Simulation summary

[AM05] KMg4Sb3 (potassium magnesium antimonide) (P4/mmm): enthalpy of formation = -0.43 eV per atom
[DFT-PBEsol] Zr-Hf-Ru compound ZrHf2Ru (P4mm): enthalpy of formation = -0.30 eV per atom
[DFT-HSE06] HfInSe (hafnium indium selenide) (P4/nmm): enthalpy of formation = -0.72 eV per atom
[PET-OMAD-S (machine-learned potential)] Ti-Ga compound Ti3Ga (Pm-3n): enthalpy of formation = -0.34 eV per atom
[LAK] Pb2CuAuO4 (lead copper gold oxide) (P4/mmm) (remark: doubtful: it includes the strain energy of another functional's geometry): enthalpy of formation = -0.90 eV per atom
[DFT-PBEsol] Hf2PdN (P63/mmc) (remark: doubtful: two programs disagree under PBEsol): enthalpy of formation = -1.18 eV per atom
[rev-vdW-DF2] InCdBiBr6 (indium cadmium bismuth bromide) (P312) (remark: doubtful: it includes the strain energy of another functional's geometry): enthalpy of formation = -0.97 eV per atom
[AM05] AlB3N3Sb (Cm) (remark: doubtful: it includes the strain energy of another functional's geometry): enthalpy of formation = -0.36 eV per atom
[PET-OMat-S (machine-learned potential)] Fe-Co compound Fe5Co3 (R32): enthalpy of formation = 0.05 eV per atom
[DFT-PBEsol] Cu2PbTe3 (copper lead telluride) (Imm2): enthalpy of formation = -0.04 eV per atom
[DFT (LDA)] K3Ag3P2 (potassium silver phosphide) (R-3m): enthalpy of formation = -0.36 eV per atom
[BEEF-vdW] ZrWGeSi3 (P4mm): enthalpy of formation = -0.24 eV per atom
[DFT-PBEsol] Sr-Ca-Au-Ga compound SrCaAu2Ga2 (P-3m1): enthalpy of formation = -0.68 eV per atom
[MS-B86bl] Zr-Cr-Au compound Zr2CrAu (Fm-3m) (remark: doubtful: a missing or small moment may come from starting with too little spin, or none): enthalpy of formation = -0.14 eV per atom
[DFT-HSE06] In3Al3As5Sb (Cm) (remark: doubtful: it includes the strain energy of another functional's geometry): enthalpy of formation = -0.43 eV per atom
[DFT-PBEsol] CsSnCl3 (cesium tin chloride) (Pnma): enthalpy of formation = -1.50 eV per atom
[rev-vdW-DF2] WB2 (tungsten boride) (Pmmn): enthalpy of formation = -0.36 eV per atom
[DFT-HSE06] InGa5TlSb7 (indium gallium thallium antimonide) (R3m): enthalpy of formation = -0.18 eV per atom
[PET-OMat-S (machine-learned potential)] Co-Ag-Cu compound Co3Ag2Cu (C2/m): enthalpy of formation = 0.28 eV per atom
[DFT-HSE06] rhombohedral Al4C3 (R-3m): enthalpy of formation = -0.20 eV per atom [lab value: formation enthalpy -208 kJ/mol (trigonal, 298.15 K)]
[optB88-vdW] Ag-La-Y compound AgLa2Y (P4/mmm): enthalpy of formation = -0.06 eV per atom
[DFT-r2SCAN] La-Ag-Au compound LaAg2Au2 (Immm): enthalpy of formation = -0.46 eV per atom
[N12] In2AlNAs2 (P3m1): enthalpy of formation = -0.05 eV per atom
[PET-OMAD-S (machine-learned potential)] Nb4SiC2P (P-6m2): enthalpy of formation = -0.76 eV per atom